First-principles data

With PBEsol, we obtain for monoclinic Cr4Mo3 (space group C2/m, #12) (+0.75% biaxial strain in the (001) plane) a density of states within about 0.2 eV of the Fermi energy of 0.759 states/eV per atom, an elastic strain energy of 1.899 meV atom⁻¹ and an average in-plane stress (tensile positive) of 3.496 GPa. With HSE12, we obtain for Lu3ScGe4 (space group Cm) a density of states within about 0.2 eV of the Fermi energy of 0.340 states/eV per atom. With LDA, we obtain for trigonal Sn2SSe3 (space group P3m1, #156) (on the lattice of W2SSe3) a density of states within about 0.2 eV of the Fermi energy of 0.524 states/eV per atom. Calculations on tetragonal SmScSi (space group I4/mmm, #139) (+1.2% biaxial strain in the (100) plane) with PBEsol yield a density of states within about 0.2 eV of the Fermi energy of 3.886 states/eV per atom, a spin polarisation of the electronic states near the Fermi level of 90.62 %, a maximum local spin moment of 5.474 Bohr magnetons, an elastic strain energy of 1.275 meV atom⁻¹ and an average in-plane stress (tensile positive) of 1.247 GPa. With LDA, we obtain for Ca2IrO4 (space group I4/mmm) a density of states within about 0.2 eV of the Fermi energy of 0.472 states/eV per atom. Calculations on monoclinic CrCo2Te4 (space group C2/m, #12) with PBEsol+SOC yield a density of states within about 0.2 eV of the Fermi energy of 0.760 states/eV per atom, a maximum local spin moment of 2.660 Bohr magnetons and a maximum absolute local orbital moment of 0.026 Bohr magnetons. With r²SCAN, we obtain for trigonal Hf2Pd3Si4 (space group P-3m1, #164) (on the lattice of Hf2Ni3Si4) a density of states within about 0.2 eV of the Fermi energy of 0.280 states/eV per atom. Calculations on orthorhombic niobium(IV) selenide (space group Fmm2, #42) with LAK yield a density of states within about 0.2 eV of the Fermi energy of 0.903 states/eV per atom and an average v_F of 2.327 10⁵ m/s. With r²SCAN, we obtain for rhombohedral Cu5Sn (space group R32, #155) (+2.25% shear strain between [1-100] and [0001]) a density of states within about 0.2 eV of the Fermi energy of 0.272 states/eV per atom, an elastic strain energy of 1.041 meV atom⁻¹ and a shear stress τ of 1.144 GPa. With r²SCAN, we obtain for tetragonal IrCoAl2 (space group P4/mmm, #123) (+3% biaxial strain in the (001) plane, other dimensions held) a density of states within about 0.2 eV of the Fermi energy of 0.221 states/eV per atom, an average v_F of 6.269 10⁵ m/s, a spin polarisation of the electronic states near the Fermi level of 26.93 %, a maximum local spin moment of 0.701 Bohr magnetons and an average in-plane stress (tensile positive) of 13.21 GPa. With LAK, we obtain for Hf3Pt (space group Pm-3n) (on the lattice of Ti3Pt) a density of states within about 0.2 eV of the Fermi energy of 0.931 states/eV per atom. Calculations on Ni4Au3 (space group I4/mmm) with BEEF-vdW (remark: doubtful: it relaxed to a cell whose proportions differ from the given one's by over 8%) yield a density of states within about 0.2 eV of the Fermi energy of 1.115 states/eV per atom, a spin polarisation of the electronic states near the Fermi level of -63.97 % and a maximum local spin moment of 0.537 Bohr magnetons. Calculations on FeCo3B4 (space group Pm) (-2.25% uniaxial strain along [010]) with LDA yield a density of states within about 0.2 eV of the Fermi energy of 0.572 states/eV per atom, a spin polarisation of the electronic states near the Fermi level of -39.05 % and a maximum local spin moment of 0.793 Bohr magnetons. Calculations on cubic Sc2Ti6N (space group Fm-3m, #225) (+3% uniaxial strain along [001], other dimensions held) with r²SCAN yield a density of states within about 0.2 eV of the Fermi energy of 1.349 states/eV per atom, an elastic strain energy of 5.197 meV atom⁻¹ and a uniaxial tensile stress (negative in compression) of 3.011 GPa. With r²SCAN, we obtain for tetragonal Ni5Pd (space group P4/mmm, #123) a density of states within about 0.2 eV of the Fermi energy of 1.284 states/eV per atom, a spin polarisation of the electronic states near the Fermi level of -76.70 %, a Hill-averaged shear modulus G_H of 93.11 GPa, a Hill Young's modulus E_H of 243.3 GPa, a stiffness matrix element C11 of 346.0 GPa and a stiffness matrix element C12 of 117.7 GPa. Calculations on monoclinic Ga3Al2N4Sb (space group Cm, #8) with r²SCAN yield a density of states within about 0.2 eV of the Fermi energy of 0.168 states/eV per atom. With LDA, we obtain for tetragonal CrCo4Ga3 (space group P4/mmm, #123) (at 16 GPa) a density of states within about 0.2 eV of the Fermi energy of 0.749 states/eV per atom, a spin polarisation of the electronic states near the Fermi level of 49.63 %, a maximum local spin moment of 1.344 Bohr magnetons, a magnetocrystalline anisotropy energy (positive for an easy axis) of 0.036 meV atom⁻¹, a MAE density (easy axis if positive) of 0.555 MJ/m³ and an orbital contribution to the magnetic moment of the most magnetic element of 0.005 Bohr magnetons. Calculations on tetragonal Mg2Sc2Ti (space group I4/mmm, #139) with PBEsol yield a density of states within about 0.2 eV of the Fermi energy of 0.870 states/eV per atom, a Hill-averaged shear modulus G_H of 34.49 GPa, a Hill Young's modulus E_H of 85.83 GPa, a stiffness matrix element C11 of 113.3 GPa, a stiffness matrix element C12 of 11.22 GPa and a stiffness matrix element C13 of 43.51 GPa. With PBEsol, we obtain for WAs (space group P4/nmm) (on the lattice of WSi) a density of states within about 0.2 eV of the Fermi energy of 0.393 states/eV per atom, an average v_F of 7.055 10⁵ m/s, a Poisson's ratio (Voigt–Reuss–Hill average) of 0.283, a polycrystalline P-wave velocity of 6.031 km/s, a speed of sound (shear waves, polycrystal) of 3.316 km/s and a Debye temperature from elastic wave velocities of 457.2 K. Calculations on tetragonal Nb2Mo5 (space group I4/mmm, #139) (+1.6% uniaxial strain along [110]) with HSE06 yield a density of states within about 0.2 eV of the Fermi energy of 0.398 states/eV per atom. With v2-sregTM, we obtain for tetragonal Au4Pb (space group I4/mmm, #139) a density of states within about 0.2 eV of the Fermi energy of 0.333 states/eV per atom. With PBEsol+SOC, we obtain for tetragonal IrNi2Cu2Al5 (space group P4mm, #99) a density of states within about 0.2 eV of the Fermi energy of 0.272 states/eV per atom. Calculations on trigonal Zr2TiSe3Te3 (space group P3m1, #156) with HSE06+D3(BJ) yield a density of states within about 0.2 eV of the Fermi energy of 0.155 states/eV per atom. Calculations on trigonal CoCu (space group P-3m1, #164) (at 5 GPa) with rSCAN yield a density of states within about 0.2 eV of the Fermi energy of 0.557 states/eV per atom, a spin polarisation of the electronic states near the Fermi level of -54.63 % and a maximum local spin moment of 1.927 Bohr magnetons.